According to r²SCAN+U, the (10-11) facet of NiPdF6 in R-3 (terminated by a half-occupied layer of Ni, with F beneath) has a surface energy σ of 0.86 J/m².
At the PBE0 level, a complex of La replacing Hf and S replacing O (LaHf–SO) in baddeleyite-type HfO2 (remark: the host may rearrange around La_Hf–S_O(+7); La_Hf–S_O(+7) may not be converged; La_Hf–S_O(+5) may not be converged; the host may rearrange around La_Hf–S_O(+5); a level of La_Hf–S_O may be missing) shows a (7+/5+) thermodynamic transition level above the valence band edge of 0.60 eV.
At the r²SCAN+rVV10 level, the (101) facet of BiIn2S4 in Imma (terminated by a half-occupied layer of In, with In and 4 S beneath) shows a change in distance of the outermost In atoms from the slab midplane on relaxation of 0.25 Å.
According to r2SCAN meta-GGA, the (21-30) facet of 6H-ZnSe in P63mc (terminated by a half-occupied layer of ZnSe, with ZnSe beneath) has an azimuthally averaged tensile surface stress of 0.2 N/m.
According to r2SCAN meta-GGA, Cu5Cr2O10 in P-1 has a magnetic moment on the chromium atom of -0.19 μB.
According to r²SCAN+rVV10, the (001) facet of AgCuZnSnTe4 in I-4 (AgCu-terminated, with 2 Te beneath and, on the other side, terminated by 2 Te, with ZnSn beneath) has an averaged surface energy E_surf of 0.58 J/m² and a mean direction-averaged surface stress (tensile positive) of 0.4 N/m.
At the r²SCAN with HSE06 band edges level, interstitial H in Sr2O(CN2) in R-3m (in the growth that favours it most) shows a formation energy with the Fermi level at midgap of 1.39 eV.
According to r2SCAN meta-GGA, the (021) facet of Al7BN8 in Cm (N-terminated, with Al4N3 beneath, from the bulk band edges) has an electron affinity of 0.86 eV.